Relaxed structures from a DFT study of these cases:
- a 2-atom Sb cluster on bare MgO(100)
- a single Sb adatom on bare MgO(100)
- a 3-atom Sb cluster on bare MgO(100)
- a 4-atom Sb cluster on bare MgO(100)
- a 5-atom Sb cluster on bare MgO(100)
- a 6-atom Sb cluster on bare MgO(100)

They can include metastable forms and reference structures, such as a clean host or a free molecule. Learned potentials proposed many of the starting structures, and made any amorphous part.

A slab (Mg48O48Sb2), relaxed in PBEsol with the first 32 atoms held:
98
Lattice="11.8655 0 0 0 11.8655 0 0 0 22.7" pbc="T T F"
O 1.465 1.476 2
O 4.431 1.476 2
O 7.398 1.476 2
O 10.364 1.476 2
Mg 2.948 2.96 2.04
Mg 5.915 2.96 2.04
Mg 8.881 2.96 2.04
Mg 11.847 2.96 2.04
O 1.465 4.443 2
O 4.431 4.443 2
O 7.398 4.443 2
O 10.364 4.443 2
Mg 2.948 5.926 2.04
Mg 5.915 5.926 2.04
Mg 8.881 5.926 2.04
Mg 11.847 5.926 2.04
O 1.465 7.409 2
O 4.431 7.409 2
O 7.398 7.409 2
O 10.364 7.409 2
Mg 2.948 8.892 2.04
Mg 5.915 8.892 2.04
Mg 8.881 8.892 2.04
Mg 11.847 8.892 2.04
O 1.465 10.376 2
O 4.431 10.376 2
O 7.398 10.376 2
O 10.364 10.376 2
Mg 2.948 11.859 2.04
Mg 5.915 11.859 2.04
Mg 8.881 11.859 2.04
Mg 11.847 11.859 2.04
O 11.854 0.004 4.148
Mg 1.47 1.472 4.11
Mg 4.43 1.469 4.146
Mg 7.395 1.475 4.132
Mg 10.361 1.475 4.138
O 2.936 2.953 4.149
O 5.916 2.963 4.127
O 8.883 2.96 4.132
O 11.855 2.951 4.147
Mg 1.466 4.444 4.139
Mg 4.436 4.446 4.132
Mg 7.397 4.444 4.133
Mg 10.359 4.448 4.131
O 2.949 5.924 4.131
O 5.916 5.927 4.13
O 8.88 5.927 4.13
O 11.847 5.924 4.132
Mg 1.466 7.411 4.133
Mg 4.433 7.412 4.134
Mg 7.397 7.41 4.132
Mg 10.363 7.41 4.134
O 2.949 8.89 4.13
O 5.917 8.89 4.128
O 8.88 8.891 4.13
O 11.845 8.892 4.129
Mg 1.473 10.378 4.148
Mg 4.429 10.378 4.141
Mg 7.395 10.375 4.134
Mg 10.36 10.37 4.131
O 5.917 11.858 4.13
O 8.883 11.858 4.131
O 2.937 0.005 4.159
O 4.444 1.488 6.242
Mg 2.997 2.995 6.243
Mg 5.923 2.959 6.224
Mg 8.871 2.959 6.227
Mg 11.801 3.004 6.233
Mg 2.951 5.935 6.227
Mg 5.917 5.929 6.226
Mg 8.877 5.929 6.226
Mg 11.847 5.936 6.228
Mg 2.95 8.89 6.231
Mg 5.917 8.89 6.226
Mg 8.877 8.89 6.226
Mg 11.848 8.884 6.226
O 4.449 10.356 6.249
Mg 11.81 11.811 6.235
Mg 5.916 11.858 6.235
Mg 8.871 11.857 6.226
O 7.401 1.477 6.265
O 10.363 1.474 6.263
O 1.466 4.443 6.266
O 7.399 4.443 6.266
O 4.441 4.454 6.263
O 10.354 4.453 6.263
O 1.465 7.407 6.266
O 4.432 7.407 6.266
O 7.399 7.408 6.267
O 10.364 7.409 6.267
O 1.455 10.365 6.251
O 7.4 10.375 6.266
O 10.353 10.366 6.264
Mg 2.993 11.819 6.347
O 1.447 1.489 6.404
Sb 1.295 1.644 8.739
Sb 3.129 0.098 9.565

A slab (Mg48O48Sb2), relaxed in rev-vdW-DF2 with the first 32 atoms held:
98
Lattice="11.8655 0 0 0 11.8655 0 0 0 22.7" pbc="T T F"
O 1.465 1.476 2
O 4.431 1.476 2
O 7.398 1.476 2
O 10.364 1.476 2
Mg 2.948 2.96 2.04
Mg 5.915 2.96 2.04
Mg 8.881 2.96 2.04
Mg 11.847 2.96 2.04
O 1.465 4.443 2
O 4.431 4.443 2
O 7.398 4.443 2
O 10.364 4.443 2
Mg 2.948 5.926 2.04
Mg 5.915 5.926 2.04
Mg 8.881 5.926 2.04
Mg 11.847 5.926 2.04
O 1.465 7.409 2
O 4.431 7.409 2
O 7.398 7.409 2
O 10.364 7.409 2
Mg 2.948 8.892 2.04
Mg 5.915 8.892 2.04
Mg 8.881 8.892 2.04
Mg 11.847 8.892 2.04
O 1.465 10.376 2
O 4.431 10.376 2
O 7.398 10.376 2
O 10.364 10.376 2
Mg 2.948 11.859 2.04
Mg 5.915 11.859 2.04
Mg 8.881 11.859 2.04
Mg 11.847 11.859 2.04
Mg 1.468 1.473 4.125
Mg 7.397 1.476 4.149
O 5.914 2.961 4.148
O 8.883 2.961 4.149
Mg 4.436 4.446 4.148
Mg 10.36 4.448 4.148
O 2.949 5.924 4.149
O 5.915 5.926 4.149
O 8.88 5.927 4.149
O 11.847 5.924 4.15
Mg 1.466 7.411 4.15
Mg 7.397 7.41 4.149
O 2.949 8.89 4.148
O 5.918 8.89 4.146
O 8.88 8.891 4.148
O 11.844 8.892 4.146
Mg 7.397 10.374 4.15
Mg 10.361 10.371 4.148
O 5.916 11.859 4.148
O 8.883 11.858 4.149
O 2.938 0.004 4.169
O 11.854 0.004 4.164
Mg 4.43 1.47 4.161
Mg 10.361 1.476 4.154
O 2.938 2.953 4.164
O 11.855 2.953 4.162
Mg 1.466 4.446 4.154
Mg 7.397 4.444 4.151
Mg 4.433 7.411 4.15
Mg 10.363 7.41 4.15
Mg 1.471 10.375 4.159
Mg 4.43 10.376 4.155
O 4.432 1.481 6.286
O 7.4 1.476 6.296
O 10.366 1.476 6.292
Mg 2.986 2.988 6.268
Mg 5.92 2.958 6.263
Mg 8.874 2.96 6.265
Mg 11.811 2.997 6.264
O 1.467 4.443 6.292
O 7.398 4.443 6.297
O 4.438 4.45 6.295
O 10.357 4.451 6.294
Mg 2.95 5.933 6.265
Mg 5.916 5.928 6.265
Mg 8.878 5.929 6.264
Mg 11.848 5.934 6.265
O 1.466 7.408 6.298
O 4.432 7.407 6.297
O 7.399 7.409 6.297
O 10.364 7.409 6.297
Mg 2.951 8.892 6.27
Mg 5.916 8.891 6.263
Mg 8.879 8.891 6.264
Mg 11.848 8.887 6.264
O 1.458 10.37 6.274
O 4.444 10.363 6.278
O 7.4 10.375 6.296
O 10.356 10.369 6.293
Mg 2.978 11.823 6.349
Mg 11.816 11.82 6.267
Mg 5.918 11.856 6.261
Mg 8.874 11.857 6.264
O 1.453 1.489 6.423
Sb 1.285 1.639 8.879
Sb 2.805 11.651 9.727

A slab (Mg48O48Sb3, net moment 1 μB), relaxed in r2SCAN+rVV10 with the first 32 atoms held:
99
Lattice="11.8655 0 0 0 11.8655 0 0 0 22.7" pbc="T T F"
O 1.465 1.476 2
O 4.431 1.476 2
O 7.398 1.476 2
O 10.364 1.476 2
Mg 2.948 2.96 2.04
Mg 5.915 2.96 2.04
Mg 8.881 2.96 2.04
Mg 11.847 2.96 2.04
O 1.465 4.443 2
O 4.431 4.443 2
O 7.398 4.443 2
O 10.364 4.443 2
Mg 2.948 5.926 2.04
Mg 5.915 5.926 2.04
Mg 8.881 5.926 2.04
Mg 11.847 5.926 2.04
O 1.465 7.409 2
O 4.431 7.409 2
O 7.398 7.409 2
O 10.364 7.409 2
Mg 2.948 8.892 2.04
Mg 5.915 8.892 2.04
Mg 8.881 8.892 2.04
Mg 11.847 8.892 2.04
O 1.465 10.376 2
O 4.431 10.376 2
O 7.398 10.376 2
O 10.364 10.376 2
Mg 2.948 11.859 2.04
Mg 5.915 11.859 2.04
Mg 8.881 11.859 2.04
Mg 11.847 11.859 2.04
Mg 1.458 1.483 4.116
Mg 4.438 1.478 4.129
Mg 7.402 1.479 4.12
Mg 10.362 1.478 4.119
O 2.946 2.958 4.117
O 5.914 2.96 4.116
O 8.884 2.963 4.113
O 11.847 2.96 4.116
Mg 1.463 4.442 4.119
Mg 4.433 4.442 4.118
Mg 7.399 4.442 4.12
Mg 10.362 4.442 4.117
O 2.946 5.929 4.118
O 5.914 5.927 4.116
O 8.883 5.924 4.114
O 11.846 5.925 4.116
Mg 1.457 7.401 4.115
Mg 4.437 7.406 4.127
Mg 7.403 7.406 4.12
Mg 10.36 7.409 4.121
O 2.96 8.906 4.137
O 5.897 8.904 4.144
O 8.882 8.89 4.116
O 11.851 8.892 4.118
Mg 1.46 10.377 4.122
Mg 4.439 10.376 4.087
Mg 7.399 10.378 4.129
Mg 10.36 10.376 4.119
O 2.961 11.843 4.138
O 5.897 11.846 4.145
O 8.884 11.862 4.113
O 11.851 11.859 4.117
Mg 2.9 0.05 6.204
O 1.454 1.485 6.231
O 4.423 1.477 6.221
O 7.415 1.497 6.207
O 10.366 1.477 6.233
Mg 2.949 2.969 6.201
Mg 5.918 2.965 6.206
Mg 8.883 2.962 6.199
Mg 11.842 2.962 6.201
O 1.465 4.442 6.235
O 4.431 4.442 6.233
O 7.398 4.442 6.234
O 10.365 4.443 6.234
Mg 2.948 5.914 6.203
Mg 5.918 5.917 6.204
Mg 8.883 5.923 6.202
Mg 11.841 5.922 6.201
O 1.451 7.398 6.23
O 4.425 7.411 6.227
O 7.411 7.389 6.215
O 10.365 7.409 6.235
Mg 2.893 8.834 6.197
Mg 5.977 8.845 6.25
Mg 8.883 8.895 6.216
Mg 11.833 8.892 6.202
O 1.472 10.376 6.229
O 7.404 10.38 6.188
O 10.368 10.377 6.234
Mg 8.885 11.86 6.207
Mg 11.835 11.861 6.201
Mg 5.974 0.045 6.274
O 4.422 10.37 6.45
Sb 4.209 10.234 8.671
Sb 6.707 9.352 9.514
Sb 6.065 0.198 9.559

A slab (Mg48O48Sb3, net moment 1 μB), relaxed in r2SCAN+rVV10 with the first 32 atoms held:
99
Lattice="11.8655 0 0 0 11.8655 0 0 0 22.7" pbc="T T F"
O 1.465 1.476 2
O 4.431 1.476 2
O 7.398 1.476 2
O 10.364 1.476 2
Mg 2.948 2.96 2.04
Mg 5.915 2.96 2.04
Mg 8.881 2.96 2.04
Mg 11.847 2.96 2.04
O 1.465 4.443 2
O 4.431 4.443 2
O 7.398 4.443 2
O 10.364 4.443 2
Mg 2.948 5.926 2.04
Mg 5.915 5.926 2.04
Mg 8.881 5.926 2.04
Mg 11.847 5.926 2.04
O 1.465 7.409 2
O 4.431 7.409 2
O 7.398 7.409 2
O 10.364 7.409 2
Mg 2.948 8.892 2.04
Mg 5.915 8.892 2.04
Mg 8.881 8.892 2.04
Mg 11.847 8.892 2.04
O 1.465 10.376 2
O 4.431 10.376 2
O 7.398 10.376 2
O 10.364 10.376 2
Mg 2.948 11.859 2.04
Mg 5.915 11.859 2.04
Mg 8.881 11.859 2.04
Mg 11.847 11.859 2.04
Mg 1.472 1.477 4.13
Mg 4.434 1.478 4.121
Mg 7.395 1.478 4.12
Mg 10.358 1.483 4.117
O 2.948 2.96 4.117
O 5.918 2.963 4.114
O 8.881 2.961 4.117
O 11.845 2.958 4.117
Mg 1.467 4.442 4.118
Mg 4.433 4.442 4.12
Mg 7.396 4.443 4.118
Mg 10.362 4.442 4.12
O 2.947 5.927 4.117
O 5.917 5.924 4.115
O 8.88 5.925 4.117
O 11.845 5.928 4.119
Mg 1.47 7.407 4.129
Mg 4.437 7.407 4.12
Mg 7.394 7.409 4.121
Mg 10.356 7.401 4.116
O 2.93 8.904 4.143
O 5.916 8.889 4.116
O 8.885 8.892 4.119
O 11.86 8.906 4.138
Mg 1.473 10.377 4.083
Mg 4.431 10.379 4.129
Mg 7.393 10.376 4.12
Mg 10.359 10.376 4.124
O 2.93 11.846 4.146
O 11.86 11.842 4.139
O 5.918 11.862 4.114
O 8.885 11.86 4.119
Mg 11.8 0.049 6.206
O 1.455 1.477 6.222
O 4.45 1.497 6.209
O 7.401 1.477 6.235
O 10.354 1.485 6.234
Mg 2.952 2.965 6.209
Mg 5.917 2.963 6.201
Mg 8.876 2.962 6.203
Mg 11.848 2.969 6.203
O 1.465 4.443 6.235
O 4.431 4.443 6.235
O 7.399 4.443 6.236
O 10.364 4.443 6.237
Mg 2.951 5.917 6.205
Mg 5.916 5.923 6.202
Mg 8.875 5.922 6.203
Mg 11.848 5.915 6.204
O 1.46 7.412 6.23
O 4.443 7.39 6.217
O 7.399 7.409 6.237
O 10.352 7.398 6.231
Mg 11.792 8.834 6.199
Mg 5.917 8.895 6.218
Mg 8.867 8.892 6.204
O 4.436 10.38 6.191
O 7.402 10.376 6.234
O 10.371 10.376 6.231
Mg 5.918 11.86 6.209
Mg 8.868 11.86 6.203
Mg 3.007 0.046 6.284
Mg 3.01 8.845 6.251
O 1.454 10.369 6.46
Sb 1.248 10.221 8.679
Sb 3.769 9.403 9.502
Sb 3.067 0.227 9.559

A slab (Mg48O48Sb3, net moment 1 μB), relaxed in r2SCAN+rVV10 with the first 32 atoms held:
99
Lattice="11.8655 0 0 0 11.8655 0 0 0 22.7" pbc="T T F"
O 1.465 1.476 2
O 4.431 1.476 2
O 7.398 1.476 2
O 10.364 1.476 2
Mg 2.948 2.96 2.04
Mg 5.915 2.96 2.04
Mg 8.881 2.96 2.04
Mg 11.847 2.96 2.04
O 1.465 4.443 2
O 4.431 4.443 2
O 7.398 4.443 2
O 10.364 4.443 2
Mg 2.948 5.926 2.04
Mg 5.915 5.926 2.04
Mg 8.881 5.926 2.04
Mg 11.847 5.926 2.04
O 1.465 7.409 2
O 4.431 7.409 2
O 7.398 7.409 2
O 10.364 7.409 2
Mg 2.948 8.892 2.04
Mg 5.915 8.892 2.04
Mg 8.881 8.892 2.04
Mg 11.847 8.892 2.04
O 1.465 10.376 2
O 4.431 10.376 2
O 7.398 10.376 2
O 10.364 10.376 2
Mg 2.948 11.859 2.04
Mg 5.915 11.859 2.04
Mg 8.881 11.859 2.04
Mg 11.847 11.859 2.04
O 2.967 0.006 4.144
O 5.901 0.009 4.138
Mg 1.464 1.477 4.13
Mg 4.423 1.476 4.082
Mg 7.403 1.476 4.124
Mg 10.369 1.476 4.12
O 2.967 2.947 4.144
O 5.901 2.944 4.138
O 8.877 2.961 4.119
O 11.845 2.963 4.115
Mg 1.461 4.445 4.12
Mg 4.425 4.444 4.13
Mg 10.367 4.444 4.121
Mg 7.405 4.45 4.117
O 2.949 5.926 4.117
O 5.917 5.924 4.118
O 8.881 5.927 4.117
O 11.844 5.929 4.114
Mg 1.463 7.409 4.12
Mg 4.43 7.409 4.118
Mg 7.4 7.409 4.121
Mg 10.365 7.409 4.118
O 2.949 8.893 4.117
O 5.917 8.895 4.118
O 8.881 8.891 4.117
O 11.844 8.889 4.114
Mg 1.461 10.373 4.12
Mg 4.426 10.374 4.13
Mg 7.405 10.368 4.116
Mg 10.367 10.375 4.121
O 8.877 11.858 4.119
O 11.845 11.856 4.115
O 1.459 1.477 6.19
O 7.391 1.476 6.23
O 10.36 1.476 6.235
Mg 5.965 3.016 6.202
Mg 8.894 2.961 6.204
Mg 11.845 2.959 6.213
O 4.439 4.442 6.227
O 10.363 4.443 6.236
O 1.449 4.464 6.211
O 7.409 4.452 6.233
Mg 2.945 5.933 6.206
Mg 5.914 5.936 6.204
Mg 8.886 5.929 6.203
Mg 11.845 5.929 6.202
O 1.465 7.409 6.235
O 4.432 7.409 6.235
O 7.398 7.409 6.237
O 10.363 7.409 6.236
Mg 2.945 8.885 6.205
Mg 5.914 8.882 6.204
Mg 8.886 8.889 6.203
Mg 11.846 8.889 6.202
O 1.45 10.354 6.212
O 4.438 10.377 6.229
O 7.409 10.366 6.233
O 10.363 10.375 6.236
Mg 5.966 11.802 6.202
Mg 8.895 11.858 6.204
Mg 11.845 11.86 6.213
Mg 2.888 3.009 6.269
Mg 2.887 11.81 6.265
O 4.441 1.476 6.462
Sb 4.661 1.459 8.684
Sb 2.382 0.144 9.541
Sb 2.478 2.92 9.545

A slab (Mg48O48Sb3, net moment 1 μB), relaxed in PBEsol with the first 32 atoms held:
99
Lattice="11.8655 0 0 0 11.8655 0 0 0 22.7" pbc="T T F"
O 1.465 1.476 2
O 4.431 1.476 2
O 7.398 1.476 2
O 10.364 1.476 2
Mg 2.948 2.96 2.04
Mg 5.915 2.96 2.04
Mg 8.881 2.96 2.04
Mg 11.847 2.96 2.04
O 1.465 4.443 2
O 4.431 4.443 2
O 7.398 4.443 2
O 10.364 4.443 2
Mg 2.948 5.926 2.04
Mg 5.915 5.926 2.04
Mg 8.881 5.926 2.04
Mg 11.847 5.926 2.04
O 1.465 7.409 2
O 4.431 7.409 2
O 7.398 7.409 2
O 10.364 7.409 2
Mg 2.948 8.892 2.04
Mg 5.915 8.892 2.04
Mg 8.881 8.892 2.04
Mg 11.847 8.892 2.04
O 1.465 10.376 2
O 4.431 10.376 2
O 7.398 10.376 2
O 10.364 10.376 2
Mg 2.948 11.859 2.04
Mg 5.915 11.859 2.04
Mg 8.881 11.859 2.04
Mg 11.847 11.859 2.04
Mg 1.472 1.477 4.145
Mg 4.434 1.477 4.137
Mg 7.395 1.478 4.134
Mg 10.358 1.483 4.131
O 2.948 2.96 4.13
O 5.918 2.963 4.127
O 8.881 2.961 4.13
O 11.845 2.958 4.13
Mg 1.467 4.442 4.133
Mg 4.433 4.442 4.135
Mg 7.397 4.443 4.131
Mg 10.362 4.442 4.134
O 2.947 5.927 4.13
O 5.917 5.924 4.128
O 8.88 5.925 4.13
O 11.845 5.928 4.132
Mg 1.47 7.408 4.144
Mg 4.436 7.408 4.136
Mg 7.394 7.409 4.136
Mg 10.356 7.402 4.13
O 5.916 8.889 4.13
O 8.885 8.892 4.132
Mg 1.474 10.377 4.095
Mg 4.431 10.378 4.145
Mg 7.393 10.375 4.134
Mg 10.36 10.376 4.139
O 5.918 11.862 4.127
O 8.885 11.859 4.132
O 2.931 8.904 4.159
O 11.859 8.906 4.151
O 2.93 11.847 4.161
O 11.86 11.842 4.153
Mg 11.803 0.047 6.235
O 4.452 1.499 6.241
Mg 2.951 2.965 6.235
Mg 5.918 2.963 6.226
Mg 8.876 2.962 6.227
Mg 11.848 2.97 6.228
Mg 2.951 5.917 6.23
Mg 5.917 5.923 6.227
Mg 8.875 5.922 6.227
Mg 11.847 5.915 6.228
O 4.444 7.387 6.247
Mg 11.793 8.835 6.227
Mg 5.917 8.894 6.246
Mg 8.867 8.891 6.229
O 4.439 10.38 6.219
Mg 5.919 11.86 6.236
Mg 8.869 11.861 6.228
Mg 3.005 0.046 6.319
O 1.454 1.48 6.251
O 7.401 1.478 6.265
O 10.353 1.486 6.264
O 1.464 4.444 6.265
O 4.432 4.443 6.265
O 7.399 4.443 6.266
O 10.364 4.443 6.266
O 1.459 7.409 6.259
O 7.399 7.408 6.266
O 10.351 7.397 6.261
Mg 3.009 8.846 6.288
O 7.402 10.376 6.264
O 10.369 10.376 6.264
O 1.451 10.371 6.484
Sb 1.263 10.215 8.715
Sb 3.788 9.393 9.497
Sb 3.091 0.222 9.574

A slab (Mg48O48Sb3, net moment 1 μB), relaxed in rev-vdW-DF2 with the first 32 atoms held:
99
Lattice="11.8655 0 0 0 11.8655 0 0 0 22.7" pbc="T T F"
O 1.465 1.476 2
O 4.431 1.476 2
O 7.398 1.476 2
O 10.364 1.476 2
Mg 2.948 2.96 2.04
Mg 5.915 2.96 2.04
Mg 8.881 2.96 2.04
Mg 11.847 2.96 2.04
O 1.465 4.443 2
O 4.431 4.443 2
O 7.398 4.443 2
O 10.364 4.443 2
Mg 2.948 5.926 2.04
Mg 5.915 5.926 2.04
Mg 8.881 5.926 2.04
Mg 11.847 5.926 2.04
O 1.465 7.409 2
O 4.431 7.409 2
O 7.398 7.409 2
O 10.364 7.409 2
Mg 2.948 8.892 2.04
Mg 5.915 8.892 2.04
Mg 8.881 8.892 2.04
Mg 11.847 8.892 2.04
O 1.465 10.376 2
O 4.431 10.376 2
O 7.398 10.376 2
O 10.364 10.376 2
Mg 2.948 11.859 2.04
Mg 5.915 11.859 2.04
Mg 8.881 11.859 2.04
Mg 11.847 11.859 2.04
Mg 10.358 1.483 4.148
O 2.948 2.96 4.148
O 5.918 2.963 4.145
O 8.881 2.96 4.148
O 11.845 2.958 4.148
Mg 1.466 4.442 4.149
Mg 7.397 4.443 4.148
O 2.947 5.927 4.148
O 5.917 5.924 4.146
O 8.881 5.925 4.148
O 11.846 5.929 4.15
Mg 10.357 7.402 4.147
O 5.916 8.89 4.146
O 8.885 8.891 4.149
Mg 1.473 10.376 4.098
Mg 7.393 10.376 4.15
O 5.917 11.861 4.145
O 8.885 11.86 4.149
Mg 1.471 1.478 4.162
Mg 4.434 1.477 4.153
Mg 7.395 1.478 4.15
Mg 4.433 4.442 4.151
Mg 10.362 4.443 4.151
Mg 1.471 7.407 4.161
Mg 4.435 7.408 4.153
Mg 7.395 7.408 4.151
O 2.93 8.905 4.175
O 11.861 8.907 4.17
Mg 4.431 10.377 4.165
Mg 10.359 10.376 4.155
O 2.929 11.846 4.175
O 11.86 11.842 4.17
Mg 2.999 0.038 6.342
Mg 11.805 0.043 6.266
O 1.457 1.476 6.284
O 4.447 1.495 6.271
O 7.4 1.477 6.295
O 10.354 1.485 6.294
Mg 2.951 2.964 6.27
Mg 5.917 2.963 6.263
Mg 8.877 2.962 6.265
Mg 11.848 2.968 6.266
O 1.465 4.443 6.296
O 4.431 4.443 6.296
O 7.399 4.443 6.296
O 10.364 4.443 6.297
Mg 2.951 5.918 6.267
Mg 5.916 5.923 6.264
Mg 8.876 5.923 6.264
Mg 11.848 5.916 6.266
O 1.461 7.412 6.29
O 4.443 7.391 6.277
O 7.399 7.409 6.296
O 10.354 7.4 6.293
Mg 11.801 8.842 6.261
Mg 3.001 8.851 6.326
Mg 5.918 8.893 6.275
Mg 8.869 8.891 6.265
O 4.434 10.377 6.255
O 7.401 10.376 6.294
O 10.37 10.375 6.29
Mg 5.918 11.859 6.271
Mg 8.869 11.86 6.265
O 1.451 10.373 6.544
Sb 1.22 10.318 8.82
Sb 3.255 0.148 9.661
Sb 3.65 9.234 9.654

A slab (Mg48O48Sb4, net moment 2 μB), relaxed in r2SCAN+rVV10 with the first 32 atoms held:
100
Lattice="11.8655 0 0 0 11.8655 0 0 0 22.7" pbc="T T F"
O 1.465 1.476 2
O 4.431 1.476 2
O 7.398 1.476 2
O 10.364 1.476 2
Mg 2.948 2.96 2.04
Mg 5.915 2.96 2.04
Mg 8.881 2.96 2.04
Mg 11.847 2.96 2.04
O 1.465 4.443 2
O 4.431 4.443 2
O 7.398 4.443 2
O 10.364 4.443 2
Mg 2.948 5.926 2.04
Mg 5.915 5.926 2.04
Mg 8.881 5.926 2.04
Mg 11.847 5.926 2.04
O 1.465 7.409 2
O 4.431 7.409 2
O 7.398 7.409 2
O 10.364 7.409 2
Mg 2.948 8.892 2.04
Mg 5.915 8.892 2.04
Mg 8.881 8.892 2.04
Mg 11.847 8.892 2.04
O 1.465 10.376 2
O 4.431 10.376 2
O 7.398 10.376 2
O 10.364 10.376 2
Mg 2.948 11.859 2.04
Mg 5.915 11.859 2.04
Mg 8.881 11.859 2.04
Mg 11.847 11.859 2.04
Mg 1.47 1.474 4.123
Mg 4.437 1.474 4.12
Mg 7.394 1.476 4.118
Mg 10.356 1.469 4.113
O 2.93 2.972 4.139
O 5.915 2.957 4.114
O 8.886 2.958 4.113
O 11.861 2.975 4.133
Mg 1.474 4.444 4.077
Mg 4.432 4.44 4.124
Mg 7.393 4.442 4.115
Mg 10.359 4.443 4.12
O 2.93 5.915 4.138
O 5.915 5.929 4.111
O 8.885 5.929 4.112
O 11.861 5.912 4.136
Mg 1.47 7.41 4.127
Mg 4.436 7.412 4.117
Mg 7.395 7.41 4.116
Mg 10.356 7.417 4.113
O 2.947 8.89 4.117
O 5.917 8.895 4.112
O 8.881 8.894 4.114
O 11.846 8.889 4.116
Mg 1.467 10.376 4.116
Mg 4.433 10.377 4.118
Mg 7.396 10.377 4.115
Mg 10.362 10.376 4.118
O 2.947 11.859 4.115
O 5.917 11.856 4.112
O 8.881 11.858 4.114
O 11.844 11.86 4.115
O 1.453 1.478 6.217
O 4.442 1.457 6.208
O 7.402 1.474 6.226
O 10.354 1.468 6.229
Mg 11.798 2.906 6.194
Mg 5.925 2.96 6.222
Mg 8.868 2.96 6.196
O 4.427 4.448 6.184
O 7.406 4.448 6.216
O 10.37 4.441 6.217
Mg 5.923 5.926 6.2
Mg 8.868 5.926 6.194
Mg 3.009 5.976 6.249
Mg 11.789 5.979 6.199
O 1.459 7.405 6.233
O 4.446 7.426 6.212
O 7.399 7.41 6.229
O 10.352 7.419 6.226
Mg 2.953 8.901 6.202
Mg 5.917 8.896 6.196
Mg 8.875 8.896 6.195
Mg 11.847 8.903 6.197
O 1.464 10.374 6.229
O 4.431 10.374 6.23
O 7.398 10.375 6.23
O 10.364 10.375 6.23
Mg 11.846 11.848 6.196
Mg 2.95 11.851 6.207
Mg 5.916 11.858 6.196
Mg 8.875 11.857 6.196
Mg 3.002 2.908 6.253
O 1.471 4.44 6.446
Sb 1.239 4.593 8.683
Sb 5.115 3.7 9.352
Sb 2.65 2.407 9.695
Sb 3.465 5.949 9.684

A slab (Mg48O48Sb4), relaxed in r2SCAN+rVV10 with the first 32 atoms held:
100
Lattice="11.8655 0 0 0 11.8655 0 0 0 22.7" pbc="T T F"
O 1.465 1.476 2
O 4.431 1.476 2
O 7.398 1.476 2
O 10.364 1.476 2
Mg 2.948 2.96 2.04
Mg 5.915 2.96 2.04
Mg 8.881 2.96 2.04
Mg 11.847 2.96 2.04
O 1.465 4.443 2
O 4.431 4.443 2
O 7.398 4.443 2
O 10.364 4.443 2
Mg 2.948 5.926 2.04
Mg 5.915 5.926 2.04
Mg 8.881 5.926 2.04
Mg 11.847 5.926 2.04
O 1.465 7.409 2
O 4.431 7.409 2
O 7.398 7.409 2
O 10.364 7.409 2
Mg 2.948 8.892 2.04
Mg 5.915 8.892 2.04
Mg 8.881 8.892 2.04
Mg 11.847 8.892 2.04
O 1.465 10.376 2
O 4.431 10.376 2
O 7.398 10.376 2
O 10.364 10.376 2
Mg 2.948 11.859 2.04
Mg 5.915 11.859 2.04
Mg 8.881 11.859 2.04
Mg 11.847 11.859 2.04
Mg 1.468 1.476 4.122
Mg 4.428 1.476 4.122
Mg 7.398 1.476 4.115
Mg 10.364 1.476 4.115
O 2.948 2.962 4.117
O 5.921 2.958 4.11
O 8.881 2.958 4.114
O 11.841 2.958 4.11
Mg 1.465 4.437 4.128
Mg 4.431 4.437 4.128
Mg 7.402 4.434 4.115
Mg 10.36 4.434 4.115
O 5.902 5.941 4.131
O 8.881 5.921 4.109
O 11.86 5.941 4.131
Mg 1.471 7.409 4.111
Mg 4.425 7.409 4.11
Mg 7.401 7.409 4.117
Mg 10.361 7.409 4.117
O 5.902 8.877 4.131
O 8.881 8.897 4.109
O 11.86 8.877 4.131
Mg 1.465 10.382 4.128
Mg 4.431 10.382 4.128
Mg 7.402 10.384 4.115
Mg 10.36 10.384 4.115
O 2.948 11.857 4.117
O 5.921 11.86 4.11
O 8.881 11.861 4.114
O 11.841 11.861 4.11
O 2.948 5.956 4.177
O 2.948 8.862 4.177
Mg 2.948 0.003 6.233
Mg 5.916 0.005 6.198
Mg 11.845 0.005 6.198
O 1.463 1.476 6.233
O 4.433 1.476 6.233
O 7.399 1.476 6.232
O 10.362 1.476 6.232
Mg 2.948 2.95 6.233
Mg 5.916 2.948 6.198
Mg 11.845 2.948 6.198
Mg 8.881 2.954 6.201
O 1.43 4.426 6.19
O 4.466 4.426 6.19
O 7.412 4.434 6.228
O 10.35 4.434 6.228
Mg 5.971 5.879 6.207
Mg 8.881 5.927 6.196
Mg 11.791 5.879 6.207
O 7.405 7.409 6.204
O 10.357 7.409 6.204
Mg 5.971 8.94 6.207
Mg 8.881 8.892 6.196
Mg 11.791 8.939 6.207
O 1.43 10.392 6.19
O 4.466 10.392 6.19
O 7.412 10.384 6.228
O 10.35 10.384 6.228
Mg 8.881 11.864 6.201
Mg 2.948 5.812 6.327
Mg 2.948 9.006 6.327
O 1.444 7.409 6.455
O 4.452 7.409 6.457
Sb 1.131 7.409 8.756
Sb 4.765 7.41 8.755
Sb 2.948 5.383 9.371
Sb 2.947 9.436 9.371
